DFT results

| Compound | Symmetry | System | Method | Remark | Formation energy per atom [eV/atom] |
|---|---|---|---|---|---|
| tetragonal Mn2FeGeN | #140 | - | BEEF-vdW | doubtful: a missing or small moment may come from starting with too little spin, or none | -0.12 |
| Pd7SnGe2 | I4/mmm | - | rev-vdW-DF2 | doubtful: it includes the strain energy of another functional's geometry | -0.37 |
| Ca2Mg2CuSe5 | Imm2 | - | HSE | doubtful: it includes the strain energy of another functional's geometry | -1.34 |
| monoclinic Sn3S4Se2 | #12 | atomically thin sheet, 1 monolayer | r2SCAN+D3(BJ) | - | -0.46 |